DFT results

FeLi3O3 (Pnma), (111) facet / r2SCAN+U / surface energy: 1.07 J/m²
Fe6AlGe (R-3m), (11-26) surface / r2SCAN / surface energy: 2.11 J/m²
ZrFeI6 (P-31c), (0001) facet / r2SCAN+rVV10 / surface energy: 0.11 J/m²
ZrPt2In7 (I4/mmm), (102) surface / r2SCAN / surface energy: 0.91 J/m²
Cd2InSb5 (C2/m), (11-1) surface / RPBE (remark: perhaps lowered by a distortion) / surface energy: 0.08 J/m²
AgHgBr3 (Cmc21), (010) surface / r2SCAN+D4 / surface energy: 0.08 J/m²
W2Ba2N5 (C2/m), (001) facet / r2SCAN / surface energy: 0.55 J/m²
Ag5Ba (P6/mmm), (10-10) facet / r2SCAN / surface energy: 0.69 J/m²
AlGaAg2S4 (I-4), (101) facet / r2SCAN / surface energy: 0.47 J/m²
Al12Sr (I4/mmm), (001) facet / r2SCAN / surface energy: 0.86 J/m²
Ti8NiCa3F40 (Cm), (100) facet / r2SCAN / surface energy: 0.21 J/m²
OsTa11Si24 (C2), (11-2) facet / r2SCAN / surface energy: 2.01 J/m²
Zn2Rh3Sr (P6/mmm), (11-20) facet / r2SCAN+rVV10 / surface energy: 1.77 J/m²
CaMgF4 (C2/c), (021) surface / r2SCAN / surface energy: 0.54 J/m²
Co4Fe5 (I4/mmm), (301) facet / r2SCAN / surface energy: 2.64 J/m²
Ga5Rh6Cr (Cmmm), (100) facet / r2SCAN / surface energy: 1.60 J/m²
Al3SmSrO7 (Cmm2), (221) facet / r2SCAN / surface energy: 1.41 J/m²
D03 Fe3Ga (Fm-3m), (110) surface / r2SCAN / surface energy: 1.87 J/m²
Y5Ge2O12 (C2/m), (11-1) surface / r2SCAN / surface energy: 1.04 J/m²
Ga3Cu5La2 (Pm), (013) facet / r2SCAN / surface energy: 1.12 J/m²
Ni3Mo (Pmmn), (011) facet, non-spin-polarized / r2SCAN+rVV10 / surface energy: 3.12 J/m²
SrPtSi (P213), (211) surface / r2SCAN / surface energy: 1.18 J/m²
hexagonal BiPO4 (P3_121), (10-10) facet / r2SCAN+rVV10 / surface energy: 0.66 J/m²
SnHgAs2 (I-42d), (211) facet / RPBE / surface energy: 0.24 J/m²
Co3MnGe2 (P-3m1), (01-12) facet / r2SCAN / surface energy: 1.59 J/m²
CrTe5 (P2/m), (100) facet / r2SCAN / surface energy: 0.07 J/m²
Al2Mn3Ge (Cmmm), (100) facet / r2SCAN / surface energy: 1.39 J/m²
tetragonal HfSrO3, (110) facet / r2SCAN+rVV10 / surface energy: 1.48 J/m²
ZnCu2GeTe2S2 (Pmn2_1), (010) facet / r2SCAN / surface energy: 0.17 J/m²
cubic perovskite PbBaO3, (221) facet / r2SCAN+rVV10 / surface energy: 1.32 J/m²
GaCuTeS (Cc), (010) facet / r2SCAN / surface energy: 0.39 J/m²
Sn3NiHf5 (P6_3/mcm), (10-10) facet, non-spin-polarized / PBEsol / surface energy: 1.46 J/m²